Simulation summary

LAK on r2SCAN geometries predicts that an O atom (bonded to 3 In and 1 Zn; 3.43 Å from the defect) at an O vacancy (charge +2; the missing O was bonded to 1 In and 2 Ga; nearest metals Ga at 2.2 Å, In at 2.5 Å, Ga at 2.7 Å, Ga at 3.2 Å and In at 3.7 Å) in InGaZnO4 quenched into the amorphous state at 3 K ps⁻¹ (remark: such values missed their lab check; a learned potential made the glass; includes a lasting rearrangement of the glass; the sign means little, as η is near 1) has a C_Q (e²qQ/h) of ¹⁷O of -2.44 MHz.